Simulation summary

Within DFT (PBE), In4AlAs2Sb3 in R3m is found to have a lattice constant a of 4.510 Å, a lattice parameter c of 55.22 Å, a crystal density of 5.129 g/cm^3, an average nearest-neighbour interatomic distance of 2.708 Å and a shortest interatomic distance d_min of 2.672 Å.